When β-K2SO4-type thallium selenate is calculated with r²SCAN, the position of the strongest Raman peak is 818 cm^-1, the percentage of the total Raman spectral area in the strongest line is 36, the scattering efficiency of the strongest Raman line is 420 ×10⁻⁹ per cm per sr, the total Raman efficiency S_tot is 1200 ×10⁻⁹ per cm per sr and the mean optical dielectric constant is 3.78.

When Zn2GeSiN4 [I-42m] (at 600 K) is calculated with r²SCAN, the κ_L along a is 26 W m⁻¹ K⁻¹, the lattice thermal conductivity along the b axis is 26 W m⁻¹ K⁻¹ and the lattice thermal conductivity along the c axis is 24 W m⁻¹ K⁻¹.

We ran r²SCAN+U on NiPtO4 [Cmmm] (at 300 K) and found that its cubic anharmonicity of the forces at classical thermal amplitudes as a percentage of the harmonic term is 13, its 4ph percentage of the scattering rate of heat-carrying modes is 10 and its percentage of κ_lat carried by phonon coherences is 0.00.

When Mn2Ir [Cmcm] is calculated with r²SCAN, the Mn-projected mean phonon frequency is 206 cm^-1 and the Ir-projected mean phonon frequency is 120 cm^-1.

We ran r²SCAN on LiIO3 (lithium iodate) [P6_3] (at 300 K) and found that its phonon frequency below which 50% of the heat is carried for a grain size of 100 nm is 69 cm^-1 and its phonon frequency below which 90% of the heat is carried for a grain size of 100 nm is 226 cm^-1.

We ran r²SCAN+U on ZnMnF4 [P21/c] and found that its per-axis rms displacement of Zn atoms from equilibrium at 0 K is 0.043 Å, its per-axis rms displacement of Mn atoms from equilibrium at 0 K is 0.045 Å and its per-axis rms displacement of F atoms from equilibrium at 0 K is 0.065 Å.

We ran r²SCAN+rVV10 on BaSrGeSe4 [P2_1/m] (remark: has imaginary modes; without LO-TO splitting) and found that its highest Γ-point phonon frequency is 298 cm^-1.

When holes in cubic perovskite strontium metasilicate is calculated with HSE06 + spin-orbit coupling, the Seebeck coefficient (1e+18 cm⁻³ doping, 600 K) is 778 μV K⁻¹, the Seebeck coefficient (1e+19 cm⁻³ doping, 600 K) is 580 μV K⁻¹, the Seebeck coefficient (1e+20 cm⁻³ doping, 600 K) is 382 μV K⁻¹ and the Seebeck coefficient (1e+21 cm⁻³ doping, 600 K) is 194 μV K⁻¹.

When Ti5AlSb2 [I4/mcm] is calculated with r²SCAN, the percent a-axis strain at 1% volumetric strain is 0.30 and the linear strain along c (%) per 1% increase in volume is 0.40.

We ran r²SCAN on Ba3WO6 (tribarium tungstate) [C2/m] and found that its conduction-band Fröhlich electron–phonon coupling constant is 2.92, its polaron binding energy for electrons is 175 meV, its electron-polaron mass m_pol is 1.5 mₑ, its Fröhlich polaron coupling constant for holes is 4.55, its E_b (hole polaron) is 278 meV and its hole polaron effective mass is 6.3 mₑ.

When Hf2N2S [P-3m1] is calculated with r²SCAN, the per-axis rms displacement of Hf atoms from equilibrium at 0 K is 0.027 Å, the per-axis rms displacement of N atoms from equilibrium at 0 K is 0.049 Å and the per-axis rms displacement of S atoms from equilibrium at 0 K is 0.049 Å.

When the XPS Lu 4d5/2 signal of LuAu3Al7 [R-3c] is calculated with HSE06, the binding energy relative to the Fermi level is 190.82 eV.

When BeSnN2 [Pna2_1] is calculated with r²SCAN, the mass-specific isochoric heat capacity at 298 K is 0.414 J g⁻¹ K⁻¹.

We ran r²SCAN on LiZr2(AsO4)3 [R-3c] (remark: has imaginary modes; without LO-TO splitting) and found that its highest Γ-point phonon frequency is 1013 cm^-1.

We ran r²SCAN+U on BaCrF5 [P2_12_12_1] (at 300 K) and found that its Λ_median of heat-carrying phonons is 9.7 nm, its median group velocity v_g of the heat carriers is 2.1 km/s and its median lifetime of heat-carrying phonons is 4.3 ps.

We ran r²SCAN on Ba2Cu(AsO4)2 [C2/m] (at 600 K) and found that its intragrain lattice thermal conductivity along a for a grain size of 100 nm is 1.0 W m⁻¹ K⁻¹, its κ_L ∥ b (within one 100 nm grain) is 1.4 W m⁻¹ K⁻¹ and its phonon thermal conductivity in the c direction inside one 100 nm grain is 1.0 W m⁻¹ K⁻¹.